DFT results

r2SCAN predicts that the recoil ejection of Cl from the surface of chlorine-terminated silicon (100) in the 2×1 reconstruction (one Cl at each end of every dimer) (1.18 nm² slab at 0 K, outermost Cl launched along the outward normal, 1 bond to substrate Si) has a Cl–Si bond length to the surface before the recoil of 2.06 Å and a pre-kick Bader charge of the kicked Cl of -0.73 e.